First-principles data

Q: What does HISS give for an N dangling bond (backed by three Ga) with Se in place of the N near the interface of Al2O3 on GaN(0001) (1.3 Å into the GaN from interface 2, the N face, (000-1), of GaN against Al2O3) (remark: one site in one model; not checked against measurements)?
A: The passivation reaction energy (negative if exothermic) exchanging atoms with trigonal Se and N2 molecules (Fermi level at mid-gap of GaN) is -1.15 eV.

Task: estimate the DFT (r2SCAN) result for an N dangling bond (backed by two Si) with Se in place of the N near the interface of SiO2 on Si3N4 (d_int = 6.0 Å (in a-Si3N4, from interface #2)) (remark: one site in one model; not checked against measurements).
Answer: passivation reaction energy (negative if exothermic) exchanging atoms with trigonal Se and N2 molecules (Fermi level at mid-gap of amorphous Si3N4) 1.22 eV